First-principles data

At the harmonic transition-state theory on r2SCAN+rVV10//rev-vdW-DF2 level, the reaction Ni(EtCp)2* → Ni(EtCp)* + (EtCp)* on Al/Ni-terminated NiAl(110) precovered with 2.4 (EtCp) per nm² (periodic surface cell of 1.64 square nanometres) (remark: the same calculation in rev-vdW-DF2 missed its lab check on clean surfaces' barriers; the layer rearranges into a higher form than its reference, and a lower one may exist; the search may have missed a lower arrangement of the layer; DFT didn't follow the whole path; the saddle is mainly another motion than the bond's breaking; may be too fast, as any rise to the separated fragments isn't counted) shows a lg(k_fwd/s⁻¹) at 200 °C of -15.5, a lg(k_fwd/s⁻¹) at 300 °C of -10.7, a lg(k_fwd/s⁻¹) at 400 °C of -7.4 and a log10 of the probability of reaction per impinging gas molecule at 300 °C, provided the layer does not block it of -21.8.
At the r2SCAN on HSE06 geometries level, the Si_B-O_N associate in hexagonal BN (at the measured lattice, charge +1, spin 1/2, about Cs symmetry, nucleus: O with 2 B at 1.47 Å and 1 Si at 1.75 Å, part of the defect, 1.75 Å from the atom with the most spin) shows a ¹⁷O NQCC of 4.73 MHz and a spin density integrated over the atom's Voronoi cell of 0.072 electrons.
According to HSE06 ΔSCF, a C atom (bonded to 1 C at 1.51 Å and 3 Si at 1.95 to 1.99 Å; 1.6 Å from the defect's centre; 2.4 Å into the 4H-SiC from the interface) at a Si vacancy (charge +2; 3.8 Å into the 4H-SiC from the interface) in a stack of SiO2 on a 4H-SiC(11-20) substrate (remark: atoms' shifts narrowly missed their lab check; one small model of the interface; atoms move off their sites) has a C 1s CLS vs. the same atom with the defect absent of 1.80 eV.
According to DFT-r2SCAN, the Sc_Si-F_C associate in 4H-SiC in P6_3mc, No. 186 (4H polytype, charge +2, on the C site with 4 Si at 1.88 to 1.90 Å and the Si site with 4 C at 1.88 to 1.89 Å, atom: C with 3 Si at 1.83 to 1.84 Å and 1 Sc at 2.08 Å, 2.1 Å from the defect) has a net Bader charge on C in the ground state of -2.60 e and a defect-induced change in the Bader charge on carbon of 0.13 e.
According to transition-state theory on HSE06-D3(BJ)//r2SCAN+rVV10 with a CCSD(T) cluster correction, the reaction O-H* + SiMe2Cl2 → O-SiMe2Cl* + HCl (first ligand exchange) on hydroxylated α-cristobalite SiO2(101) (single silanols, 4.9 OH/nm²) (computational cell spanning 1.63 nm^2) (remark: r2SCAN+rVV10 missed its lab check on barriers) has a log10 reaction rate (s⁻¹ per free site, from the gas, 1 Torr, 100 °C) of -5.8, a log10 reaction rate (s⁻¹ per free site, from the gas, 1 Torr, 200 °C) of -4.5, a log10 reaction rate (s⁻¹ per free site, from the gas, 1 Torr, 300 °C) of -3.7, a log10 reaction rate (s⁻¹ per free site, from the gas, 1 Torr, 400 °C) of -3.0, a log10 of the rate constant (s⁻¹) for reaction from the adsorbed state at 100 °C of -1.0 and a log10 of the rate constant (s⁻¹) for reaction from the adsorbed state at 200 °C of 1.8.
According to r2SCAN+rVV10, the removal of one surface atom as Nb(g) on initially bare Nb(110), after adsorbing 9.8 F per nm² (0.92 nm² cell) (remark: not checked against measurements; an upper bound) has a minimum removal energy over the sites sampled, any ligands coming from the surface of 8.36 eV.
According to rev-vdW-DF2, CH2 on the θ-CuAl2(101) surface terminated by Al and Cu has a smallest bond length between C of the adsorbate and Al of the surface of 2.03 Å, a smallest bond length between C of the adsorbate and Cu of the surface of 2.09 Å and a longest intra-adsorbate C-H bond length of 1.11 Å.
According to DFT-r2SCAN, the (111) surface of InAs in F-43m (21.2 Å slab, relaxed in the 1×1 cell, cut between atomic planes 2.65 Å apart, with In outermost on one side and As on the other, on the side cut with In outermost, for the outermost In atom) (remark: may depend on the slab's thickness) has an outward displacement from the ideal bulk position of 0.01 Å, a displacement parallel to the surface from the ideal bulk site of 0.00 Å, a partial charge from Bader analysis of 0.60 e, a shortest indium-arsenic distance of 2.635 Å and an on-site magnetic moment m of 0.19 Bohr magnetons.